1. CaTiIrAl [P4/nmm], -0.5% biaxial strain in the (110) plane: r2SCAN meta-GGA atomic volume 17.2 Å3/atom
2. NbTa2TiS8 [P2/m]: HSE06+D3(BJ) calculated bandgap 0.00 eV
3. Nb2Si2CGe3 [Cmm2]: MS-B86bl calculated bandgap 0.00 eV
4. AlCdH5 [Immm]: TM ΔEf 0.13 eV atom⁻¹
5. Cd5BeS3Se3 [P3m1]: PBE0 calculated bandgap 2.43 eV
6. AlGa2B2P5 [R3m], ordered, space group R3m, 36% unlike pairs: PET-OMAD-S (machine-learned potential) ΔEf -0.22 eV atom⁻¹
7. Cd4ZnS5 [I-4m2], -1.6% biaxial strain in the (001) plane: DFT-LDA energy relative to the unstrained structure 2.294 meV/atom, direction-averaged in-plane stress σip (positive for tension) -0.965 GPa
8. Hg2Cs2Br2I3Cl [Pm], uniaxial strain ∥ [001]: +1.6%: DFT (PBEsol) electron effective mass m* 0.56 m_e
9. W2ZnLu2Pb2O12 [R-3]: HSE12s calculated bandgap 3.78 eV
10. TiRh [P4/mmm], -1.5% uniaxial strain along [001]: r2SCAN meta-GGA (remark: doubtful: the average over energy may be far from the value at the Fermi level itself, and can even change the other way) near-Fermi-level density of states (DOS, window half-width ≈ 0.2 eV) 1.211 states/eV per atom
11. Co2B [I4/mcm], under 7.5 GPa pressure: HSE12s (remark: doubtful: it relaxed to a cell whose proportions differ from the given one's by over 8%) net magnetization 1.25 μB/atom [measured: Co2B (I4/mcm) at ambient pressure: saturation moment per atom = 0.507 μB (printed per 3d atom)]
12. Zn7PbO8 [P3m1]: r2SCAN meta-GGA atomic volume 12.8 Å3/atom